DFT results

Calculations on rutile-type TiO2 with 2 substitutional Sc on the Ti sublattice and 1 vacancy on the O sublattice per 8-formula-unit cell (lowest-energy configuration found, (101) film coherently strained to SnO2, space group P1) with LDA (remark: not checked against measurements; the film keeps a shear from its dopants' order) yield a strain applied to the film plane via the basal-plane lattice parameter (tension positive) of 2.80 % and a film in-plane strain set through cell parameter c (positive in tension) of 5.59 %.

Calculations on Al-doped rutile TiO2 with 1 Al replacing Ti and 1 interstitial H per 8 formula units (lowest-energy configuration found, (101) film coherently strained to IrO2, space group P1) with PBEsol (remark: not checked against measurements; for one orientation of the dopants; the film keeps a shear from its dopants' order) yield a strain applied to the film plane via the basal-plane lattice parameter (tension positive) of -2.49 % and a film in-plane strain set through cell parameter c (positive in tension) of 7.48 %.